Calculated properties

When In$_{2}$Ru$_{2}$LaB (P4/mmm) is calculated with DFT-r2SCAN, the spectral reflectance R(λ) at 450 nm is 46 %, the spectral reflectance R(λ) at 550 nm is 42 %, the spectral reflectance R(λ) at 633 nm is 45 % and the spectral reflectance R(λ) at 650 nm is 47 %. We ran DFT-r2SCAN on K$_{3}$C$_{2}$O$_{6}$ (Pnnm) and found that its stiffness coefficient c$_{44}$ is 2.8 GPa, its stiffness coefficient c$_{55}$ is 11.7 GPa and its stiffness coefficient c$_{66}$ is 12.8 GPa. We ran DFT-HSE06 on Pt$_{5}$Ni$_{7}$ (P1) and found that its calculated band gap is 0.00 eV. We ran DFT-r2SCAN on Al$_{4}$AuAg$_{3}$Ca$_{2}$ (P-4m2) and found that its unscreened Drude plasma frequency ħω_p is 5.66 eV, its minimum principal-axis bare plasma energy ħω_p,min is 4.45 eV, its energy of the lowest plasmon mode is 9.78 eV, its −ε′/ε″ (633 nm) is 0.84, its opaque-surface solar absorptance α$_{sol}$ is 26 % and its luminous transmittance T$_{lum}$ for a 10 nm thin film is 32 %.